{"compound": "an O vacancy with added S near the interface of amorphous SiO2 on amorphous InGaZnO4 (model 2)", "system": "0.4 Å into the amorphous SiO2 from interface 1", "method": "TASK", "remark": "one site in one model; shallow levels aren't counted; the defect moves or rebonds away from this site; includes a wider rearrangement of the stack", "q(E_F = E_VBM), a-InGaZnO4 [e]": 2}